DFT results

[r2SCAN meta-GGA] Ca2Ni3AlAs4 in P-4m2: occupied As 4p band centre relative to EF = -4.38 eV
[r2SCAN+rVV10] Nd3TiSb5 in P63/mcm: occupied Sb 5p band centre relative to EF = -2.69 eV
[r2SCAN+rVV10] ordered SnSb0.5As0.5 in R3m: occupied Sb 5p band centre relative to EF = -2.81 eV, 4s-projected electron count per As site in the occupied bands = 1.7, occupied As 4s band centre relative to EF = -10.77 eV, 4p-projected electron count per As site in the occupied bands = 3.6, occupied As 4p band centre relative to EF = -3.25 eV
[r2SCAN meta-GGA] Zr2Mo4C3As3 in C2/c: occupied As 4s band centre relative to EF = -11.77 eV, 4p-projected electron count per As site in the occupied bands = 3.6, occupied As 4p band centre relative to EF = -3.89 eV
[r2SCAN meta-GGA] LaMnCuP2 in I-4m2: occupied Cu 3d band centre relative to EF = -3.42 eV, 3p-projected electron count per P site in the occupied bands = 4.0, occupied P 3p band centre relative to EF = -3.54 eV
[r2SCAN meta-GGA] Ti4SnS8 in R-3m: occupied S 3p band centre relative to EF = -3.84 eV
[r2SCAN+rVV10] La4GeBiS2 in P2/m: occupied S 3p band centre relative to EF = -4.24 eV
[r2SCAN+rVV10] Y8SnBi3Te4 in R-3m: occupied Bi 6s band centre relative to EF = -11.50 eV, 6p-projected electron count per Bi site in the occupied bands = 3.9, occupied Bi 6p band centre relative to EF = -2.91 eV, 5s-projected electron count per Te site in the occupied bands = 1.6, occupied Te 5s band centre relative to EF = -12.73 eV, 5p-projected electron count per Te site in the occupied bands = 4.6
[r2SCAN meta-GGA] Ag5BiS6 in C2/m: occupied S 3p band centre relative to EF = -3.19 eV
[r2SCAN+rVV10] AgSn2GeAs4 in I-42m: occupied Ge 4s band centre relative to EF = -10.35 eV, 4p-projected electron count per Ge site in the occupied bands = 2.4, 4s-projected electron count per As site in the occupied bands = 1.7, occupied As 4s band centre relative to EF = -11.93 eV, 4p-projected electron count per As site in the occupied bands = 3.6, occupied As 4p band centre relative to EF = -4.11 eV
[r2SCAN meta-GGA] Y6Ge2PS3 in C2/m: occupied P 3p band centre relative to EF = -3.11 eV, 3p-projected electron count per S site in the occupied bands = 4.7, occupied S 3p band centre relative to EF = -4.81 eV
[r2SCAN+rVV10] K3Cr3TaSe8 in R-3m: occupied Se 4p band centre relative to EF = -3.54 eV